DFT results

SnCdCu₂SeS₃ [Cm] by r2SCAN meta-GGA → heat of formation -0.51 eV per atom